Calculations on Ag4GeCS6 in Cm with PBE yield a formation energy per atom of -0.02 eV per atom.

Calculations on Ag3In2BiO6 in C2/m with PBE yield a formation energy per atom of -0.95 eV per atom.

With PBEsol, we obtain for AuCuSn2 in P-3m1 (remark: doubtful: it includes the strain energy of another functional's geometry) a formation energy per atom of -0.15 eV per atom.

Calculations on In2TeSe in Pmn21 with LDA (remark: doubtful: it includes the strain energy of another functional's geometry) yield a formation energy per atom of -0.39 eV per atom.

With MACE-MPA-0 (machine-learned potential), we obtain for VW2 in Fmmm a formation energy per atom of -0.07 eV per atom.

With PBE+D3(BJ), we obtain for a sheet of In4TeSe2S in Pm (1 layer) a formation energy per atom of -0.38 eV per atom.

Calculations on HfTi3S2O6 in C2/m with WC yield a formation energy per atom of -2.73 eV per atom.

Calculations on PdPtGeSi in Pm with LAK (remark: doubtful: it includes the strain energy of another functional's geometry) yield a formation energy per atom of -0.38 eV per atom.

Calculations on HfTa2Si6 in C222 with PET-MAD-S 1.6 (machine-learned potential) yield a formation energy per atom of -0.46 eV per atom.

With vdW-DF-cx, we obtain for a two-dimensional structure of Hf2Se3S (remark: doubtful: it includes the strain energy of another functional's geometry) a formation energy per atom of -1.37 eV per atom.

Calculations on Ga4Te2SeS in Cm with r²SCAN+D3(BJ)-ATM yield a formation energy per atom of -0.56 eV per atom.

Calculations on In5Al2As5Sb2 in R3m with PBEsol yield a formation energy per atom of -0.18 eV per atom.

With PBE, we obtain for TiGe2O6 in C2 a formation energy per atom of -2.09 eV per atom.

Calculations on a two-dimensional structure of CrNbS2Se2 in P2/m (1-layer-thick film) with rev-vdW-DF2 yield a formation energy per atom of -0.71 eV per atom.

Calculations on La2NiSnO6 in P21/c with PBE yield a formation energy per atom of -2.34 eV per atom.

Calculations on CsRbPdBr6 in F-43m with r2SCAN yield a formation energy per atom of -1.29 eV per atom.